tetrataenite (NiFe) | hybrid DFT (HSE06) | formation energy -0.18 eV per atom
MnVRh2 (P4/mmm), 3 + 3 superlattice | hybrid DFT (HSE06) (remark: not the ground state; doubtful: it includes the strain energy of another functional's geometry) | formation energy -0.41 eV per atom
Mg2Y3Al (P-3m1, No. 164) | DFT (LDA) | density of states N(E) averaged over approximately E_F ± 0.4 eV 0.893 states/eV per atom
YLuNb2O8 (P-1, No. 2), m/n superlattice, m = 2, n = 2 | DFT (PBEsol) | formation energy -3.27 eV per atom
Ag2SnAsSe2S2 (P1, No. 1), m/n superlattice, m = 1, n = 1 | optB88-vdW | density of states N(E) averaged over approximately E_F ± 0.4 eV 0.397 states/eV per atom
c-titanium(IV) sulfide | DFT (r2SCAN) | ρ 3.153 g/cm^3 | average nearest-neighbor distance 2.427 Å | lattice constant a 9.809 Å | mean Ti–neighbor distance (6 nearest neighbors) 2.427 Å; vs expt.: TiS2 (P-3m1): density = 3.22 g/cm³ (293 K)
Ni3GaTe2, free-standing 2D crystal, two monolayers stacked with a 180° twist, tellurium above tellurium | rMS-RPBEl | work function φ 4.17 eV
WFePt2 (P4/mmm, No. 123) | AM05 | density of states N(E) averaged over approximately E_F ± 0.4 eV 0.692 states/eV per atom | near-E_F spin polarization -32.76 % | highest spin moment of any atom 2.911 Bohr magnetons
Na4SiGeO6 (Cm, No. 8), m/n superlattice, m = 2, n = 2 | SOGGA | formation energy -2.08 eV per atom
BaSiGe (P2/m, No. 10), m/n superlattice, m = 1, n = 1 | DFT (LDA) (remark: doubtful: it includes the strain energy of another functional's geometry) | formation energy -0.49 eV per atom
ordered Hf0.5Ti0.5Cr2 (Pmma, No. 51), m/n superlattice, m = 2, n = 2 | r²SCAN+rVV10 | formation energy 0.08 eV per atom
Cs2NiRhS4 (P2/c, No. 13), m/n superlattice, m = 2, n = 2 | DFT (PBEsol) | net magnetization 0.12 μB per atom
Ti3Ag3Pt2 (R-3m, No. 166), m/n superlattice, m = 2, n = 2 | DFT (LDA) (remark: doubtful) | density of states N(E) averaged over approximately E_F ± 0.4 eV 1.031 states/eV per atom
WMoP2Br2 (P3m1, No. 156) | rev-vdW-DF2 | volume per atom 19.0 Å^3/atom
L21 Fe2TiGe | DFT (r2SCAN) | volume per atom 11.8 Å^3/atom
Sr2MgH6 (P-3m1, No. 164) | PET-OMat-S (machine-learned potential) | formation energy -0.46 eV per atom
NaLiSc2S4 (P3m1, No. 156), m/n superlattice, m = 2, n = 2 | revM11 | calculated band gap 7.57 eV
YCoFeSi2 (I-4m2, No. 119) | PET-OMat-S (machine-learned potential) | bulk elastic modulus 146 GPa
ε-Ag3Sn (Pmmn) | DFT (PBEsol) | calculated band gap 0.00 eV; vs expt.: band gap = 0 eV (a metal, no gap)
SrYLuH8 (Pmm2), 2 + 2 superlattice | DFT (PBEsol) | volume per atom 13.8 Å^3/atom
Ba2ZrNbO6 (Pmma, No. 51), m/n superlattice, m = 2, n = 2 | MACE-MPA-0 (machine-learned potential) | Voigt–Reuss–Hill shear modulus 78.74 GPa | Young's modulus (Voigt–Reuss–Hill average) 201.6 GPa | VRH Poisson's ratio 0.281 | polycrystalline longitudinal sound velocity 6.451 km/s | shear sound speed (polycrystalline) 3.564 km/s | Debye temperature from elastic constants 480.9 K
TaAu3Zn2 (P4/mmm, No. 123) | MACE-MPA-0 (machine-learned potential) | formation energy -0.15 eV per atom
Pt5Pb (Cmmm, No. 65) | DFT (r2SCAN) | volume per atom 16.5 Å^3/atom
ordered Ba0.5Ca0.5Ag2 (Pmmm, No. 47), m/n superlattice, m = 1, n = 1 | PBEsol+D3(BJ) (remark: doubtful: it relaxed to a cell whose proportions differ from the given one's by over 8%) | formation energy -0.16 eV per atom
MnCo2Ga4 (P4/mmm, No. 123) | PET-OMat-S (machine-learned potential) | bulk elastic modulus 108 GPa
V2Ru4ZnSi (P4/nmm, No. 129), m/n superlattice, m = 2, n = 2 | TM (remark: doubtful: it includes the strain energy of another functional's geometry) | formation energy -0.53 eV per atom
FeRhPt (I4mm, No. 107) | DFT (r2SCAN) (remark: not the ground state; doubtful) | formation energy -0.19 eV per atom
Nb2Fe (I4/mcm, No. 140) | DFT (r2SCAN) | formation energy 0.10 eV per atom
FeCoPt2Ni2 (P-6m2, No. 187), m/n superlattice, m = 2, n = 2 | DFT (PBEsol) | density of states N(E) averaged over approximately E_F ± 0.4 eV 1.037 states/eV per atom | near-E_F spin polarization -56.35 % | highest spin moment of any atom 2.815 Bohr magnetons | magneto-crystalline anisotropy energy per atom (positive values indicate an easy axis) -1.826 meV atom⁻¹ | magnetocrystalline anisotropy energy density (positive for an easy axis) -23.75 MJ/m³ | M_orb for the most magnetic atomic species 0.041 Bohr magnetons
ordered Ta0.5Nb0.5V2 (F-43m, No. 216) | SevenNet-l3i5 (machine-learned potential) | VRH Poisson's ratio 0.424 | polycrystalline longitudinal sound velocity 5.284 km/s | shear sound speed (polycrystalline) 1.922 km/s | Debye temperature from elastic constants 261.8 K
WMoAs2Br2 (P3m1, No. 156) | GW (G0W0 from HSE06) | calculated band gap 1.07 eV
Sr2La2LiCuS2Te4 (Amm2, No. 38), m/n superlattice, m = 1, n = 1 | PET-OMat-S (machine-learned potential) | volume per atom 29.1 Å^3/atom